- Ni3Tl2S2 (R-3m): r²SCAN mean Bader charge on nickel atoms 0.24 e, mean Bader charge on thallium atoms 0.37 e, mean Bader charge on sulfur atoms -0.73 e
- FeNi (Pmmn): r²SCAN mean Bader charge on iron atoms 0.24 e, mean Bader charge on nickel atoms -0.24 e